DFT results

gaseous BBr3(NHMe2), name: tribromo(dimethylamine)boron by ωB97M-V//ωB97X-D3(BJ) => contribution of bromine 4p atomic orbitals to the molecular orbital that loses an electron on vertical ionization 99 %, root-mean-square orbital radius r_rms of the electron removed by vertical ionization 2.3 angstrom